DFT results

According to DFT-PBEsol, a neutral Sn antisite on the Ca site (SnCa) (next to 12 Au and 4 Sn) in triclinic Ca3Au8Sn3 [P-1, no. 2] (28 atoms per supercell) has a near-Fermi-level density of states (DOS, window half-width ≈ 0.4 eV) of 0.386 states/eV per atom.
According to DFT (r2SCAN), Cu substituting for Ir (site 1 of 2) in TaIr [Pmma] (1 in 12) has a near-Fermi-level density of states (DOS, window half-width ≈ 0.4 eV) of 0.727 states/eV per atom.